DFT results

We ran DFT-HSE06 on Au on C's site in Si2CN4 (Aea2) (remark: spin-orbit coupling matters here, and is left out; less sure for a partly filled d or f shell; the host's gap may be too narrow) and found that its transition level above valence band (0/-1) is 2.02 eV, its transition level below conduction band (0/-1) is 3.76 eV, its transition level above valence band (-1/-2) is 3.24 eV, its transition level below conduction band (-1/-2) is 2.54 eV, its transition level above valence band (-2/-3) is 3.64 eV and its transition level below conduction band (-2/-3) is 2.14 eV.

We ran DFT-HSE06 on a Ta$_{i}$ center in wurtzite BeO (P6$_3$mc) (remark: a lower state may be missing; spin-orbit coupling matters here, and is left out; less sure for a partly filled d or f shell; an unsure finite-size correction; the host's gap may be too narrow; the guest may have taken a host atom's site; this method missed its lab check) and found that its transition level above valence band (+5/+4) is 2.28 eV and its transition level below conduction band (+5/+4) is 7.29 eV.

We ran r²SCAN with HSE06 band edges on Mo on Al's site in rhombohedral LaAlO3 (R-3c) (remark: less sure for a partly filled d or f shell; r2SCAN misplaces the host's 4f levels; the host's gap may be too narrow) and found that its transition level above valence band (0/-1) is 5.18 eV and its transition level below conduction band (0/-1) is 0.14 eV.

When a Sc$_{Si}$ center in Si$_2$N$_2$O (Cmc2$_1$) (most favourable atomic arrangement for each defect charge) is calculated with DFT-r2SCAN (remark: one charge would lose its carrier to a band; not checked against measurements), the transition level above valence band (+1/0) is -0.23 eV, the pressure coefficient of the transition level's height above the valence band (+1/0) is 10 meV/GPa and the pressure coefficient of the transition level's depth below the conduction band (+1/0) is 57 meV/GPa.

When an Ir$_{Zn}$ center in zincite (ZnO) (spin state with total moment 0 μB for defect charge +3 and 1 μB for defect charge +2) is calculated with DD-r²SCAN, the transition level above valence band (+3/+2) is 1.01 eV and the transition level below conduction band (+3/+2) is 2.34 eV.

We ran HISS on the (H$_{i}$ + O$_{i}$) complex in m-HfO$_2$ (total magnetic moment 0 μB for q = +1 and 1 μB for q = 0, metastable configuration at q = 0) (remark: one charge is never the lowest (negative U); this method missed its lab check) and found that its transition level above valence band (+1/0) is 3.19 eV and its transition level below conduction band (+1/0) is 3.39 eV.

We ran DD-r²SCAN on Mg on Zn's site next to interstitial F in InGaZnO4 (P2/m) (with its cations ordered, net spin 2 μB at charge +1 and 1 μB at charge 0, in a metastable form at charge 0) (remark: the same atoms are lower as another defect; the spin is unsure) and found that its transition level above valence band (+1/0) is 1.05 eV and its transition level below conduction band (+1/0) is 3.03 eV.

When a Na$_{Mo}$ center in hexagonal MoTe$_2$ is calculated with r²SCAN+rVV10 with HSE06 band edges, the transition level above valence band (0/-1) is 0.42 eV, the transition level below conduction band (0/-1) is 0.77 eV, the transition level above valence band (-1/-2) is 0.71 eV and the transition level below conduction band (-1/-2) is 0.48 eV.

We ran DD-RSH-CAM on a Ca$_{Mg}$ center in MgZn$_7$Se$_8$ (F$\bar{4}$3m) (alloy with an ordered atomic arrangement) (remark: a charge may not be stable) and found that its transition level above valence band (+2/0) is 0.15 eV and its transition level below conduction band (+2/0) is 3.05 eV.

When Zn on Si's site next to interstitial Na in diamond cubic Si (Fd-3m) (net spin 1 μB at charge 0 and 0 μB at charge -1) is calculated with HISS (remark: this method missed its lab check), the transition level above valence band (0/-1) is 0.46 eV and the transition level below conduction band (0/-1) is 0.96 eV.

We ran DFT-r2SCAN on the (Ti$_{Si}$ + N$_{i}$) complex in 4H-SiC (most favourable atomic arrangement for each defect charge) (remark: not checked against measurements) and found that its transition level above valence band (0/-1) is 1.10 eV, its pressure coefficient of the transition level's height above the valence band (0/-1) is 12 meV/GPa and its pressure coefficient of the transition level's depth below the conduction band (0/-1) is -10 meV/GPa.

When a Sc$_{Zn}$ center in zinc-blende ZnS (F$\bar{4}$3m) (most favourable atomic arrangement for each defect charge) is calculated with DFT-HSE06 (remark: not checked against measurements), the transition level above valence band (+1/0) is 3.04 eV, the pressure coefficient of the transition level's height above the valence band (+1/0) is -6 meV/GPa and the pressure coefficient of the transition level's depth below the conduction band (+1/0) is 69 meV/GPa. In the lab, ZnS (phase not stated) shows a defect level below the conduction band of 0.35 eV (for Sc, donor, Zn site).

When the (Sc$_{Mg}$ + Sc$_{Mg}$) complex in rock-salt MgO (most favourable atomic arrangement for each defect charge) is calculated with DFT-r2SCAN (remark: not checked against measurements), the transition level above valence band (+1/0) is 5.15 eV, the pressure coefficient of the transition level's height above the valence band (+1/0) is 7 meV/GPa and the pressure coefficient of the transition level's depth below the conduction band (+1/0) is 54 meV/GPa.

When Si-for-Se substitution in suspended single-layer penta-PdSe$_2$ is calculated with DFT-HSE06 (remark: a charge is only barely stable; such values missed their lab check), the transition level above valence band (0/-1) is 2.16 eV, the transition level below conduction band (0/-1) is 0.05 eV and the transition level relative to the vacuum level (0/-1) is -3.81 eV.

When W interstitial in hydrogenated amorphous silicon carbonitride (a-SiCN:H, 21 at.% H) (mean over the most stable site of each cell) is calculated with HSE06 on r²SCAN geometries (remark: not checked against measurements; the glass is a bond-switching model; the guest binds to a flaw of the glass in some cells; inside a band), the transition level above valence band (+4/+3) is -0.42 eV.

When Be on Ga's site next to a vacancy of N in wurtzite GaN (P63mc) (net spin 0 μB at charge +2 and 1 μB at charge +1) is calculated with HISS (remark: one charge is never the lowest (negative U); this method missed its lab check), the transition level above valence band (+2/+1) is 1.59 eV and the transition level below conduction band (+2/+1) is 2.47 eV.

We ran r²SCAN+rVV10 with spin–orbit coupling on freestanding 2H-WSe$_2$ (monolayer, 4% biaxial tensile strain) with one adsorbed F atom (remark: the same atoms are lower as another defect; such values missed their lab check) and found that its transition level above valence band (+1/0) is 0.02 eV, its transition level below conduction band (+1/0) is 0.94 eV and its transition level relative to the vacuum level (+1/0) is -5.24 eV.

When a Co$_{i}$ center in ζ-Nb$_2$O$_5$ is calculated with DFT-HSE06 (remark: a lower state may be missing; less sure for a partly filled d or f shell; the host's gap is unsure; this method missed its lab check), the transition level above valence band (+4/+3) is 0.68 eV, the transition level below conduction band (+4/+3) is 3.40 eV, the transition level above valence band (+3/+2) is 1.69 eV, the transition level below conduction band (+3/+2) is 2.39 eV, the transition level above valence band (+2/+1) is 3.63 eV and the transition level below conduction band (+2/+1) is 0.46 eV.

When substitutional NO at the Se site in a freestanding InSe monolayer is calculated with r²SCAN+rVV10 (remark: such values missed their lab check), the transition level above valence band (0/-1) is 0.94 eV, the transition level below conduction band (0/-1) is 1.13 eV and the transition level relative to the vacuum level (0/-1) is -5.33 eV.

We ran HISS on interstitial B in C (Fd-3m) (net spin 1 μB at charge 0 and 0 μB at charge -1) (remark: the same atoms are lower as another defect; may be a broken-symmetry spin state; it has rearranged away from the named sites; this method missed its lab check) and found that its transition level above valence band (0/-1) is 3.32 eV and its transition level below conduction band (0/-1) is 2.69 eV.

When a Sc$_{Zn}$ center in sphalerite ZnTe (spin state with total moment 0 μB for defect charge +1 and 1 μB for defect charge 0) is calculated with HISS (remark: this method missed its lab check), the transition level above valence band (+1/0) is 1.67 eV and the transition level below conduction band (+1/0) is 0.96 eV.

When the (Se$_{As}$ + H$_{i}$) complex in zinc-blende GaAs (total magnetic moment 0 μB for q = +2 and 1 μB for q = +1, metastable configuration at q = +1) is calculated with DFT-r2SCAN (remark: one charge is never the lowest (negative U); the pair isn't bound at some charges; this method missed its lab check), the transition level above valence band (+2/+1) is 0.70 eV and the transition level below conduction band (+2/+1) is 0.26 eV.

We ran DD-r²SCAN on Co on Al's site in alpha-Al2O3 (R-3c) (net spin 2 μB at charge 0 and 3 μB at charge -1, in a metastable form at charge 0) (remark: a lower electronic state was found) and found that its transition level above valence band (0/-1) is 3.13 eV and its transition level below conduction band (0/-1) is 7.02 eV.

When F replacing one Se atom in isolated 1L puckered GeSe is calculated with rev-vdW-DF2 (remark: the same atoms are lower as another defect; such values missed their lab check), the transition level above valence band (0/-1) is 0.57 eV, the transition level below conduction band (0/-1) is 0.62 eV and the transition level relative to the vacuum level (0/-1) is -4.15 eV.